First-principles data

BaAgVTe3 (P21/m), (100) surface, 7.8 Å film
functional: DFT-PBEsol
density of states within about 0.2 eV of the Fermi energy: 0.535 states/eV per atom
spin polarization around the Fermi energy: 98.18 %
maximum site-projected spin moment: 2.082 μB

(010)-oriented CaNbBi2O8 surface (Cmmm, no. 65), 7.1 Å film
functional: mTASK
density of states within about 0.2 eV of the Fermi energy: 0.172 states/eV per atom

(11-20)-oriented MgZnIn surface (P-6m2, no. 187), 13.9 Å film
functional: mTASK
density of states within about 0.2 eV of the Fermi energy: 0.351 states/eV per atom

Nb4VC5, (110) film, about 9 Å thick ({321} on the underlying cubic axes), with Ta for the outermost Nb
functional: DFT-HSE06
density of states within about 0.2 eV of the Fermi energy: 0.324 states/eV per atom